## RuO4 adsorbed on the bare (111) facet of Ni, molecular adsorption, coverage 1.20 nm⁻²
vdW-DF2 results
shortest adsorbate–surface Ru–Ni distance: 2.72 Å